## bare W(110) versus amorphous SiO2 with 4.1 OH per nm², initial uptake of tricarbonyl(trimethylenemethane)ruthenium after the inhibitor aniline (100 Pa; a layer with a one-molecule gap in each cell wherever it stays), precursor at 10 Pa
transition-state theory on r2SCAN+rVV10 (no better than guessing on published processes) results
remark: this method missed its lab check on sticking probabilities; first steps on ideal surfaces, not a film's selectivity; one patch of a glass that a learned potential made; the reference surface relaxed to a lower form; the slab has a lower form; this approach missed its lab check on selectivity; uptake on W(110) may be too high
log10 of the uptake rate on W(110) over that on SiO2 (150 °C): 7.6